Computed values

monoclinic Rh₂Cu₅(110) surface (space group C2/c, monoclinic), 8.3 Å thick layer by mBEEF => electron work function 4.77 eV
tetragonal Li₂TlI₂Cl (space group I-42m, tetragonal) by GGA-PBEsol (remark: doubtful) => directionally averaged hole effective mass (harmonic mean) 1.244 m_e
HgZnS2 (space group R3m), neutral S vacancy (next to 1 Hg and 3 Zn), 28-atom cell by r2SCANh => calculated largest gap near EF 1.794 eV, calculated energy gap between occupied and unoccupied states 1.794 eV
monoclinic CuCd₂GaS₄ (space group Cm, monoclinic), Zn atom occupying a Ga lattice site, substituted fraction x = 1/4 by GGA-PBEsol => substitution energy 0.16 eV
cubic Mg₆SnO₈ (space group Fm-3m, cubic) by HSE => a 8.532 Å
Ga2Al2N3P (space group R3m), Ge substituting for Al (3-fold site), 1 in 8 by HSE => DOS near EF (about ±0.4 eV) 0.099 states/eV per atom
hexagonal Y₂FeCo₃(10-10) surface (space group P6₃/mmc, hexagonal), 8.8 Å thick layer by HSE (remark: doubtful: it includes the strain energy of another functional's geometry) => surface energy 0.95 J m⁻²
tetragonal TiCo₂Al₂ (space group I4/mmm, tetragonal), Zr atom occupying a Ti lattice site, substituted fraction x = 1/5 by GGA-PBEsol (remark: doubtful: the average over energy may be far from the value at the Fermi level itself, and can even change the other way) => DOS near EF (about ±0.4 eV) 0.946 states/eV per atom, spin polarisation in the vicinity of the Fermi level -30.70 %
orthorhombic LaZrCo₁₀ (space group Pmmm, orthorhombic), neutral Co vacancy (site 3 of 5), supercell of 24 atoms by GGA-PBEsol => mean radial displacement of the defect's first coordination shell (positive outward) -0.029 Å, maximum change in position of a host atom 0.153 Å
tetragonal Ca₃Ag₂(100) surface (space group P4/mbm, tetragonal), 4.0 Å thick layer by r2SCAN+SOC => calculated E_gap 0.00 eV
BaPdGa, (110) film, ca. 10 Å thick, in the ordered crystal's own setting, outermost Ba sites occupied by La by r²SCAN => electron work function 2.63 eV
orthorhombic MnZn₂N₃(100) surface (space group Cmc2₁, orthorhombic), 9.4 Å thick layer by HSE (remark: not the ground state) => magnetization M 0.33 Bohr magnetons per atom
purple plague (AuAl₂), Pb atom occupying an Au lattice site, substituted fraction x = 1/16 by r2SCAN+rVV10 (remark: doubtful) => substitution energy 2.23 eV
monoclinic NiCu₇ (space group P2/m, monoclinic) by r²SCAN => a 4.343 Å, b-axis length 2.529 Å, unit-cell edge length c 8.351 Å
tetragonal FeNi₄Zn₃ (space group P4/mmm, tetragonal) by r²SCAN => a 2.671 Å, unit-cell edge length c 12.95 Å
tetragonal Fe₄Ni₅(100) surface (space group I4/mmm, tetragonal), 7.5 Å thick layer by r²SCAN => magnetization M 1.76 Bohr magnetons per atom
hexagonal HfMn₆Ge₆ (space group P6/mmm, hexagonal), neutral Mn antisite on the Ge site (site 1 of 3), supercell of 39 atoms by r²SCAN => mean radial displacement of the defect's first coordination shell (positive outward) 0.045 Å, maximum change in position of a host atom 0.153 Å
tetragonal PdZn₈ (space group I4/mmm, tetragonal) by GGA-PBEsol => atomic volume 13.7 Å³ per atom
trigonal Hf₁₀Ga₆C (space group P-31m, trigonal) by HISS => calculated E_gap 0.00 eV
cubic Nb₃Ag (space group Fm-3m, cubic) by GGA-PBEsol => compression modulus 178 GPa
triclinic Ca₃Bi₃As₂PSeS₂ (space group P1, triclinic) by GGA-PBEsol => polycrystalline P-wave velocity 4.181 km s⁻¹, transverse sound velocity vt of the polycrystalline aggregate 2.425 km s⁻¹, θD from the mean sound velocity 273.5 K
orthorhombic Ta₂O₅ (space group Pmmn, orthorhombic), Mn atom occupying a Ta lattice site, 12.5% Mn-doped by HSE => a 3.809 Å, b-axis length 12.81 Å, unit-cell edge length c 3.866 Å, average bond length at the dopant site (6 nearest neighbors) 1.884 Å, atomic volume change ΔΩ/Ω0 -2.125 %
LaLuSc2O6 (space group Imm2), Hf substituting for Sc, 1 in 6 by r²SCAN (remark: doubtful) => substitution energy 2.03 eV
tetragonal ordered LaPd₂As₁.₅P₀.₅ (space group P-4m2, tetragonal) by BEEF-vdW => DOS near EF (about ±0.4 eV) 0.404 states/eV per atom